First-principles data

Crystal & System & Method & Remark & XPS chemical shift ΔE$_{b}$ of the Ga 2p level relative to its mean in the defect-free film [eV] \\
\hline
low-density a-InGaZnO$_{4}$ (ρ = 5.24 g/cm³) & Ga atom (neighbours O at 1.86, 1.88 and 1.88 Å; H at 1.57 Å; nearest metal Zn at 2.94 Å; 1.57 Å from the defect) at an O vacancy holding one H (charge -1; as H on metal; the missing O was bonded to 2 Ga and 2 Zn; nearest metals Ga at 1.8 Å, Zn at 2.5 Å, Ga at 2.9 Å, In at 3.3 Å and Zn at 3.5 Å) & r2SCAN ΔSCF & not checked against measurements; a learned potential made the glass; it may ionize in a larger cell; metals trap two of the electrons, and in HSE06 such forms are almost never as stable as charge +1; includes a lasting rearrangement of the glass; without the cell's charged background, about 0.2 eV higher per unit of positive charge & -0.17 \\